{"compound": "CsNiCr2O8", "space_group": "#2", "method": "r²SCAN+U shifted to the HSE06 gap", "n(589 nm) at 35° from c": 2.17, "real part of the refractive index at 589 nm with the electric field 48° off the b axis": 2.44, "589 nm refractive index along an indicatrix axis inclined at 6° to a": 2.75}
{"compound": "ZrTeS2", "space_group": "#11", "method": "r²SCAN+rVV10", "E_f [eV atom⁻¹]": -1.28}
{"compound": "NiSnTeO6", "space_group": "#163", "system": "119Sn Mössbauer resonance", "method": "r²SCAN", "δ(Sn) relative to CaSnO3 or SnO2 [mm/s]": 0.16, "ΔEQ(Sn) [mm/s]": -0.66, "EFG tensor eigenvalue Vzz for Sn [×10²¹ V/m²]": 8.01, "electric field gradient asymmetry η at the tin nucleus": 0.00}
{"compound": "Pd2AuSn4", "space_group": "R-3m", "method": "r²SCAN", "bulk modulus B [GPa]": 94}
{"compound": "Ca2Pt3Ga5", "space_group": "#72", "method": "r²SCAN", "EFG tensor eigenvalue Vzz for Ca [×10²¹ V/m²]": 1.37, "electric field gradient asymmetry η at the calcium nucleus": 0.32, "absolute value of the nuclear quadrupole coupling constant of calcium [MHz]": 1.35, "max. NQR freq. (Ca) [MHz]": 0.287}
{"compound": "AgRhIO6", "space_group": "#163", "method": "r²SCAN", "O 2p orbital occupancy per atom": 4.8, "mean energy of the filled oxygen 2p states measured from the Fermi level [eV]": -3.90}
{"compound": "Pt4SnSi", "space_group": "#166", "method": "r²SCAN", "400–700 nm absorption cross section per volume of a sphere in water in the small-particle limit [μm²/μm³]": 15, "700–1350 nm absorption cross section per volume of a sphere in water in the small-particle limit [μm²/μm³]": 4.4}
{"compound": "Li4Zn(NH2)6", "space_group": "#20", "method": "r²SCAN", "conduction-band density-of-states effective mass [mₑ]": 0.51, "Nc at 300 K [cm⁻³]": 9.2e+18, "spacing of the two lowest CBs [eV]": 1.18, "effective mass of holes [mₑ]": 2.8, "density of states effective mass of holes [mₑ]": 3.2, "VB effective density of states at 300 K [cm⁻³]": 1.5e+20}